Computed values

Calculations on an N atom (in Cl2H3HfN2; bonded to 2 H, N and Hf) of the adsorbed product of the step N-HfCl3* + N2H4 → N-HfCl2(NHNH2)* + HCl (earlier: HfCl4 binds at N-H and loses Cl as HCl) on β-Si3N4(0001) with 6.0 NH2 and 6.0 NH per nm² (coverage 0.67 per nm²) with PBEsol ΔSCF on r2SCAN+rVV10 geometries (remark: its lab check passed, but had no case like this; the product may have lower forms) yield a N 1s BE (vs. E_vac of the adsorbate-free surface, one-point calibration to experiment) of 404.24 eV and a N 1s binding energy shift relative to the substrate peak of 3.69 eV.
With LAK on r2SCAN geometries, we obtain for an O atom (bonded to 1 In and 3 Zn; 3.10 Å from the defect) at interstitial H (charge -1; as H on metal; nearest metals Zn at 1.6 Å, Zn at 1.7 Å, In at 3.3 Å, Zn at 3.4 Å and Zn at 3.4 Å) in amorphous InGaZnO4 of low density (5.24 g/cm³) (remark: such values missed their lab check; a learned potential made the glass; usually not the lowest form at this charge) a nuclear quadrupole coupling constant C_Q of ¹⁷O of 2.79 MHz.
With DFT (r2SCAN), we obtain for the complex formed by a H interstitial defect and a C interstitial (H_i–C_i) in 4H-SiC (space group No. 186) (4H polytype, charge -1, C1 symmetry, local vibrational mode: the 4th highest of 7 found about its light atoms, a bend or wag of H across its bond to C) (remark: further local modes may be missing) a kinetic energy distribution (KED) fraction for the H atom in the defect of 0.85, an E_kin(atom)/E_kin(mode) for one C at 1.46 Å from the defect C of 0.04 and a tilt of the defect H atom's oscillation direction away from the c-axis of 71 °.
Calculations on S at the O position (S_O) in α-Al2O3 (space group No. 167) (net spin 1 μB at charge +3 and 0 μB at charge +2, in a metastable form at charge +2) with HISS + one-dimensional multiphonon theory with HSE06 coupling (remark: it has rearranged away from the named sites; one charge is never the lowest (negative U); one vibration describes it poorly; the carrier changes its orbital on the way; from an extrapolated curve; the repulsion is overstated; such values missed their lab check badly, and real capture can be far faster) yield a σp (direct multiphonon, 300 K, q = +2) of 2e-19 cm².
With HSE06 on r2SCAN geometries, we obtain for an O atom (bonded to 2 Ga and 2 Zn; 3.79 Å from the defect) at an O vacancy (charge +2; the missing O was bonded to 2 In and 2 Zn; nearest metals Zn at 2.2 Å, Zn at 2.4 Å, In at 2.5 Å, In at 2.7 Å and Ga at 2.9 Å) in a-In–Ga–Zn–O with cation ratio In:Ga:Zn = 2:1:1 (remark: such values missed their lab check; a learned potential made the glass; includes a lasting rearrangement of the glass) a nuclear quadrupole coupling constant C_Q of ¹⁷O of 2.79 MHz.
Calculations on the reaction O-H* + Mo(PhEt)2 → O-Mo(PhEt)(PhEt·H)* (Mo(PhEt)2 = bis(ethylbenzene)molybdenum) at a full inhibitor layer of acetic acid (bound by AcOH + OH* → C2H3O2* + H2O; 3.4 per nm²) on OH-terminated amorphous SiO2 (4.1 OH nm⁻²) (1.45 nm² cell, gas at 10 Pa) with transition-state theory on HSE06-D3(BJ)//r2SCAN+rVV10 (remark: not checked against measurements; a spectator ligand has slipped on or left its metal; one patch of a glass that a learned potential made; the slab has a lower form; with estimated vibrations) yield a log10 of the first-order rate constant for reaction of the adsorbed species, in s⁻¹, at 250 °C of -10.2.
Calculations on wurtzite GaN with Ca on 8.33% of the cation sites and Zr on 8.33% of the cation sites (stress-free, one quasi-random Ga40Ca4Zr4N48 cell, single domain) with DFT-PBEsol (remark: the same calculation in r2SCAN+rVV10 missed its lab check) yield a d33 of 6.0 pm/V, a d31 of -2.7 pm/V, a d15 of -4.2 pm/V and a film piezoelectric modulus d33,f under substrate clamping, along c of 4.02 pm/V.
Calculations on gaseous Rh(NH2)2⁻ (triplet, anion of: diamidorhodium) with PBE0-D3(BJ)//ωB97X-D3(BJ) (remark: the singlet is spin-contaminated, so the true gap may differ much; a ground state's spin is unsure) yield an E(singlet) − E(triplet) of 0.04 eV.
With r2SCAN+rVV10//rev-vdW-DF2, we obtain for an adlayer of NH on Si-terminated tetragonal MoSi2(112) (1.24 nm² cell) (remark: not checked against measurements; the surface itself rearranges; at best metastable in rev-vdW-DF2; a forced packing, past saturation) a mean formation energy per adsorbate at 17.7 per nm², against NH3(g) and H2(g) of 0.07 eV and a mean formation energy per adsorbate at 19.4 per nm², against NH3(g) and H2(g) of 0.37 eV.
With r2SCAN+rVV10 with PBEsol's Born charges and ε∞, we obtain for a (101)-oriented TiO2/SiO2 superlattice in the rutile structure (1 and 3 cation planes in turn, stress-free, space group P21, the ideal rutile cell's axes, single domain at 0 K and fixed strain) (remark: this method missed its lab check; functionals disagree on how polar it is; the cell is polar, so this may be a frozen ferroelectric's response; undoped rutile TiO2 comes out much too soft) a lowest principal value of the static dielectric constant κ of 15.0, a median eigenvalue of the static permittivity tensor εs of 76.7 and a static dielectric constant εs (largest principal component) of 374.
With HISS, we obtain for H interstitial near the amorphous HfO2/amorphous Al2O3 interface (1.9 Å into the amorphous Al2O3 from interface 2, bonded to 1 O at charge +1, bonded to 2 Hf at charge -1) (remark: one site in one model; a metastable level in HSE06; the H stays a proton, with its electrons on the stack's own atoms; the same calculation in HSE06 missed its lab check) a thermodynamic charge-state transition energy (+1/0) measured from the valence band top of amorphous HfO2 of 5.14 eV.
Calculations on the gas-phase dissociative electron attachment e⁻ + TeCl(OMe) → TeCl⁻ + OCH3 with PBE0-D3(BJ)//ωB97X-D3(BJ) (remark: not checked against measurements) yield a minimum energy thermochemically required for the reaction at 0 K of -0.19 eV.
With HSE06 on r2SCAN geometries, we obtain for a Zn atom (bonded to 4 O; 3.68 Å from the defect) at interstitial H (charge -1; as a hydroxyl; nearest metals Zn at 2.4 Å, Zn at 2.5 Å, In at 2.6 Å, In at 2.6 Å and In at 2.7 Å) in a-In–Ga–Zn–O with cation ratio In:Ga:Zn = 2:1:3 (remark: such values missed their lab check; a learned potential made the glass; metals trap two of the electrons, and in HSE06 such forms are almost never as stable as charge +1; includes a lasting rearrangement of the glass) a nuclear quadrupole coupling constant C_Q of ⁶⁷Zn of 15.6 MHz.
With PBEsol + Boltzmann transport with a constant relaxation time, we obtain for rhombohedral ScHCl (space group No. 166) (r2SCAN structure) (remark: the same calculation in r2SCAN missed its lab check on Hall coefficients for a constant mean free path; without dispersion, so weakly bound layers or chains may lie too far apart; a component's sign depends on the scattering that is assumed; so anisotropic that a polycrystal's value can lie far from the mean; numerically unsure, as it hardly conducts in one direction) an ordinary Hall effect (OHE) coefficient in a weak a-axis magnetic field at 295 K (negative for electrons) of -32.0 ×10⁻¹⁰ m³/C, an ordinary part of the weak-field Hall coefficient at 295 K for H//c (RH < 0 if electron-like) of 20.1 ×10⁻¹⁰ m³/C and a 295 K ordinary Hall coeff. (low field, avg. over directions, − for electrons, + for holes) of -14.7 ×10⁻¹⁰ m³/C.
Calculations on interstitial O at the asymmetric 40.5° grain boundary (5 -14 3)/(-5 -13 6) (Σ23) in bcc Mo (site ranked 36 of 86 from the most stable by a learned potential, 0.66 solute atoms per nm²) with RPBE (remark: not checked against measurements) yield an impurity segregation energy from the most stable site in the molybdenum bulk (negative if the impurity is bound) of -1.66 eV.
With RPBE//rev-vdW-DF2, we obtain for the elementary step N2H4* + O* → NH2NH* + OH* on Ru(10-15) (remark: the barrier may be too low, as DFT didn't follow the whole path) an E_act vs. separately adsorbed reactants of 0.89 eV.